Calculated properties

According to DFT-r2SCAN, Au₂Cs₂K₂O (space group I4/mmm, tetragonal) has an E_form of -0.71 eV/atom.

At the DFT-r2SCAN level, Ba₂Nb₂O₈Sr (space group C2/m, monoclinic) shows an E_form of -3.15 eV/atom.

At the DFT-r2SCAN level, Li14Si3O13 (space group P-1) shows an E_form of -2.46 eV/atom.

According to DFT-r2SCAN, Be₃F₄O (space group P2/m, monoclinic) has an E_form of -3.34 eV/atom.